DFT results

[r2SCAN meta-GGA] Na2In4I3Cl3 [#5] (remark: doubtful: the cell and its end members may not have kept one structure): ΔH_mix relative to NaIn2I3 (Immm) and NaIn2Cl3 (Immm) = -11.90 meV atom⁻¹
[DFT (PBEsol)] NaIn2I2Cl [C2/c] (remark: doubtful: the cell and its end members may not have kept one structure): ΔH_mix relative to NaIn2I3 (Immm) and NaIn2Cl3 (Immm) = -18.58 meV atom⁻¹